Computed values

| crystal | symmetry | system | functional | energy relative to the P3 order with 25% unlike pairs [meV/atom] |
|---|---|---|---|---|
| SnTiSi2O8 | No. 143 | ordered, space group P3, 100% unlike pairs | rigid-ion Morse (force field) | -33.62 |